Crystal	Space group	Case	Theory	Remark	Result
TiSiC₂	P6₃mc	uniaxial [112̄0] strain of +0.75%	DFT-PBEsol	-	calculated smallest direct gap 1.179 eV
HgNi₆Mn	P4/mmm	-	PBEsol+DMFT	-	largest lasting moment of a d shell in the paramagnet 3.381 μB; largest instantaneous moment of a d shell 3.577 μB
Cu2HgGeS2Te2	C2	-	DFT (r2SCAN)	-	energy of formation -0.24 eV/atom
ordered Hf₀.₅Ti₀.₅Se₂	P1̄	-	HSE06+D3(BJ)	doubtful: the cells may differ in a second way, such as a distortion that only some of them made, so their differences needn't come from the stated change	calculated band gap 0.46 eV
In₂NaAgSe₄	I4̄2m	-	hybrid DFT (HSE06)	-	density 4.795 g/cm³; mean distance to the nearest neighbour 2.643 Å; lattice constant a 5.928 Å; lattice constant c 13.33 Å; mean distance from the Se site to its 4 nearest neighbours 2.680 Å
InSiS₃	P3̄1m	uniaxial [11̄00] strain of +3%	DD-r²SCANH	-	calculated smallest direct gap 3.172 eV
Pt6GeSi2	Cmmm	-	SCAN	doubtful: it includes the strain energy of another functional's geometry	energy of formation -0.77 eV/atom
AgBaSbO₄	P4̄2c	-	SevenNet-0+D3(BJ) (machine-learned potential)	-	lowest optical phonon at the zone centre (negative if imaginary) 17.29 cm⁻¹
Mo₂Ti	Fd3̄m	-	LAK	-	density of states within about 0.2 eV of the Fermi level 0.507 states/eV per atom
Nb₄TiC₄	I4/m	uniaxial [110] strain of +2%	DFT (r2SCAN)	-	volume 12.4 Å³/atom
Co4NiAl3	P4mm	-	PET-OMat-S (machine-learned potential)	-	shear modulus (Hill average) 50.88 GPa; Young's modulus (Hill average) 137.6 GPa; elastic constant C11 179.3 GPa; elastic constant C12 170.3 GPa; elastic constant C13 121.8 GPa; elastic constant C33 207.0 GPa
Al₅Cu₂Ni₂Rh	P4mm	+1% equibiaxial strain in (001)	r²SCAN+SOC	-	density of states within about 0.2 eV of the Fermi level 0.349 states/eV per atom; mean in-plane stress, positive in tension 1.812 GPa